We ran rev-vdW-DF2 on SiH3SiHSiH3 adsorbed on Si-terminated C54-TiSi2(111) precovered with 17.6 Ti per nm² (1.36 nm² cell) (remark: an adsorbed state may be short-lived) and found that its shortest Si–Ti bond length between adsorbate and surface is 2.55 angstrom, its shortest H–Ti bond length between adsorbate and surface is 1.92 angstrom, its longest intra-adsorbate Si-H bond length is 1.71 angstrom and its longest silicon-silicon bond length in the adsorbate is 2.38 angstrom.